Computed values

## non-polar orthorhombic (Pbcn) HfO2 with Sc on 3.12% of the cation sites and P on 3.12% of the cation sites, stress-free, one quasi-random Hf30ScPO64 cell
HSE06 on r2SCAN+rVV10 geometries results
remark: not checked against measurements
highest filled level relative to the polar Pca21 phase's (aligned at the anions): -0.35 eV
lowest empty level relative to the polar Pca21 phase's (aligned at the anions): -0.02 eV

## P42/nmc tetragonal ZrO2 containing 6.25% calcium and 6.25% molybdenum on the metal sites, cell and ions relaxed to zero stress, single Zr28Ca2Mo2O64 SQS cell
HSE06 on r2SCAN+rVV10 geometries results
remark: not checked against measurements
highest filled level relative to the polar Pca21 phase's (aligned at the anions): -0.09 eV
lowest empty level relative to the polar Pca21 phase's (aligned at the anions): 0.21 eV

## tetragonal (P42/nmc) Hf0.5Zr0.5O2 with Al on 3.12% of the cation sites, Gd on 3.12% of the cation sites and compensating vacancies on 1.56% of the O sites, stress-free, one quasi-random Hf15Zr15AlGdO63 cell
HSE06 on r2SCAN+rVV10 geometries results
remark: not checked against measurements; 4f levels left out
highest filled level relative to the polar Pca21 phase's (aligned at the anions): -0.09 eV
lowest empty level relative to the polar Pca21 phase's (aligned at the anions): 0.37 eV

## ZrO2:Ta,N (antipolar Pbca, Ta = 6.25% of cations, N = 3.12% of anions), cell and ions relaxed to zero stress, single Zr30Ta2O62N2 SQS cell
HSE06 on r2SCAN+rVV10 geometries results
remark: not checked against measurements
highest filled level relative to the polar Pca21 phase's (aligned at the anions): -0.12 eV
lowest empty level relative to the polar Pca21 phase's (aligned at the anions): -0.15 eV

## P42/nmc tetragonal ZrO2 containing 6.25% strontium and 6.25% molybdenum on the metal sites, cell and ions relaxed to zero stress, single Zr28Sr2Mo2O64 SQS cell
HSE06 on r2SCAN+rVV10 geometries results
remark: not checked against measurements
highest filled level relative to the polar Pca21 phase's (aligned at the anions): -0.09 eV
lowest empty level relative to the polar Pca21 phase's (aligned at the anions): 0.20 eV

## non-polar orthorhombic (Pbcn) HfO2 with Al on 3.12% of the cation sites and V on 3.12% of the cation sites, stress-free, one quasi-random Hf30AlVO64 cell
HSE06 on r2SCAN+rVV10 geometries results
remark: not checked against measurements
highest filled level relative to the polar Pca21 phase's (aligned at the anions): -0.30 eV
lowest empty level relative to the polar Pca21 phase's (aligned at the anions): 0.15 eV

## non-polar Pbcn phase of Hf0.5Zr0.5O2 with 6.25% of the cations replaced by Mg and 12.5% by Ta, cell and ions relaxed to zero stress, single Hf13Zr13Ta4Mg2O64 SQS cell
HSE06 on r2SCAN+rVV10 geometries results
remark: not checked against measurements
highest filled level relative to the polar Pca21 phase's (aligned at the anions): -0.20 eV
lowest empty level relative to the polar Pca21 phase's (aligned at the anions): 0.11 eV

## non-polar orthorhombic (Pbcn) HfO2 with C on 1.56% of the anion sites and compensating vacancies on 1.56% of the O sites, variable-cell relaxation to zero stress, Hf32CO62 supercell
HSE06 on r2SCAN+rVV10 geometries results
remark: not checked against measurements
highest filled level relative to the polar Pca21 phase's (aligned at the anions): 0.16 eV
lowest empty level relative to the polar Pca21 phase's (aligned at the anions): -0.57 eV

## tetragonal (P42/nmc) Hf0.5Zr0.5O2 with Sc on 6.25% of the cation sites and H on 3.12% of the anion sites, stress-free, one quasi-random Hf15Zr15Sc2O62H2 cell
HSE06 on r2SCAN+rVV10 geometries results
remark: not checked against measurements
highest filled level relative to the polar Pca21 phase's (aligned at the anions): 0.04 eV
lowest empty level relative to the polar Pca21 phase's (aligned at the anions): -0.20 eV

## antipolar orthorhombic (Pbca) ZrO2 co-doped with 6.25 cat.% La and 3.12 cat.% Mo, cell and ions relaxed to zero stress, single Zr29La2MoO64 SQS cell
HSE06 on r2SCAN+rVV10 geometries results
remark: not checked against measurements
highest filled level relative to the polar Pca21 phase's (aligned at the anions): -0.06 eV
lowest empty level relative to the polar Pca21 phase's (aligned at the anions): -0.07 eV

## non-polar Pbcn phase of Hf0.5Zr0.5O2 with 6.25% of the cations replaced by Ba and 12.5% by Nb, cell and ions relaxed to zero stress, single Hf13Zr13Nb4Ba2O64 SQS cell
HSE06 on r2SCAN+rVV10 geometries results
remark: not checked against measurements
highest filled level relative to the polar Pca21 phase's (aligned at the anions): -0.58 eV
lowest empty level relative to the polar Pca21 phase's (aligned at the anions): 0.07 eV

## non-polar Pbcn phase of Hf0.25Zr0.75O2 with 3.12% of the cations replaced by Ti, cell and ions relaxed to zero stress, single Zr24Hf7TiO64 SQS cell
HSE06 on r2SCAN+rVV10 geometries results
remark: not checked against measurements
highest filled level relative to the polar Pca21 phase's (aligned at the anions): -0.37 eV
lowest empty level relative to the polar Pca21 phase's (aligned at the anions): 0.21 eV